Computed values

crystal & space group & case & method & energy relative to the ordered Cm structure [meV/atom] \\
\hline
ZnCd3S4 & Pm & P1 order with 42% unlike pairs & Stillinger-Weber (force field) & -2.522 \\